the reaction SiH4* + I* → SiH3* + HI* on Si/Ti-terminated Ti5Si3(0001) was studied in rev-vdW-DF2 (remark: not checked against measurements; the program warned about an electronic state), where its reaction energy with each species adsorbed separately equals 2.40 eV.
the reaction Ru(CH3CH(CH2)CH3)Cl3* → RuCl3* + CH3CH(CH2)CH3* on Al/Ru-terminated RuAl(110) was studied in r²SCAN+rVV10//rev-vdW-DF2 (remark: this method puts whole depositions too far uphill; the slab's lower magnetic state isn't used), where its reaction energy with each species adsorbed separately equals 0.32 eV.
the reaction Ti(CH2)* → Ti* + CH2* on Si/Ti-terminated C54-TiSi2(131) (axes a < b < c) was studied in r²SCAN+rVV10//rev-vdW-DF2 (remark: this method puts whole depositions too far uphill), where its reaction energy with each species adsorbed separately equals -0.05 eV.
the loss of one Cl atom from adsorbed SiCl2N(CH3)2 to the Co/Si-terminated CoSi2(110) surface, leaving SiClN(CH3)2* and Cl* was studied in RPBE//rev-vdW-DF2 (remark: not checked against measurements), where its reaction energy with each species adsorbed separately equals 0.21 eV.
Within RPBE//rev-vdW-DF2, the reaction Cu(CH3C(O)CHC(CH2)O)(P(CH3)3)* → Cu(P(CH3)3)* + CH3C(O)CHC(CH2)O* on Al/Cu-terminated η2-CuAl(001) (axes b < c < a) (remark: this method puts whole depositions too far uphill; a bond is so stretched that an adsorbate may be little more than its pieces) is found to have a reaction energy with each species adsorbed separately of -0.69 eV.
Within optB88-vdW//rev-vdW-DF2, dissociation of adsorbed MoI3 into MoI2* and I* on Si-terminated Mo5Si3(110) (remark: this method puts whole depositions too far uphill) is found to have a reaction energy with each species adsorbed separately of -0.47 eV.
The reaction O-H* + Ni(iPr-amd)2 → O-Ni(iPr-amd)* + HiPr-amd (first ligand exchange; iPr-amd = N,N'-diisopropylacetamidinato) on low-cristobalite SiO2(101) with 4.9 single silanol groups per square nanometre (surface cell area 1.63 nm²) was studied in rev-vdW-DF2//r²SCAN+rVV10 (remark: not checked against measurements; the path was followed in a higher electronic state), where its E_rxn with the gaseous product still adsorbed, relative to the separated reactants equals -1.36 eV and its desorption energy of the volatile product equals 0.87 eV.
the reaction Al(dmap)* → Al* + dmap* on Al-terminated Ni2Al3(10-11) (dmap: 1-dimethylamino-2-propoxide) was studied in r²SCAN+rVV10//rev-vdW-DF2 (remark: this method puts whole depositions too far uphill), where its reaction energy with each species adsorbed separately equals -0.38 eV.